According to PET-OMat-S (machine-learned potential), CoAuIn [Imma] has a Hill-averaged shear modulus G$_H$ of 43.00 GPa, an E$_{Hill}$ of 112.0 GPa, a ν$_H$ of 0.302, a v$_L$ (polycrystal) of 3.730 km s⁻¹, a polycrystalline transverse sound velocity of 1.986 km s⁻¹ and a Debye temperature from elastic constants of 248.4 K. At the GGA-PBEsol level, sodium potassium niobate [Pmm2, orthorhombic] shows an E$_{form}$ of -2.62 eV per atom. According to PBEsol+DMFT, PdS$_2$O$_5$ [C2/c, monoclinic] (-1.2% biaxial strain parallel to (010)) has a largest persistent d-electron local moment in the paramagnet of 0.014 Bohr magnetons and a largest equal-time local magnetic moment of any d shell of 0.795 Bohr magnetons. At the r²SCAN level, WV$_3$Ta$_2$ [R-3m, rhombohedral] (+2% biaxial strain parallel to (11-20)) shows a strain perpendicular to the (11-20) plane of -1.988 %.